α-quartz silica (#154), aluminum–vacancy defect pair (AlSi–VO), charge 0, spin 1/2, about C1 symmetry, nucleus: O with 1 Si at 1.60 Å and 1 Al at 1.68 Å, 3.35 Å from the atom with the most spin / r2SCAN on HSE06 geometries (remark: this charge is never the stable one; in a test radical the isotropic part was over 25% off the all-electron value) / isotropic hyperfine parameter a for ¹⁷O: -25.2 MHz / ¹⁷O anisotropic HFCC A_aniso (A∥ = A_iso + 2A_aniso): -5.36 MHz
monoclinic hafnium oxide (#14), carbon–silicon defect pair (CO–SiHf), charge +1, spin 1/2, on the O site with 4 Hf at a mean 2.20 Å, about C1 symmetry, nucleus: O with 3 Hf at 2.06 to 2.16 Å, 2.85 Å from the atom with the most spin / DD-PBE0 on HSE06 geometries (remark: this charge is never the stable one) / isotropic hyperfine parameter a for ¹⁷O: -5.53 MHz / ¹⁷O anisotropic HFCC A_aniso (A∥ = A_iso + 2A_aniso): -1.58 MHz / ¹⁷O quadrupole coupling constant: 1.04 MHz / Voronoi atomic spin population ρ: 0.011 electrons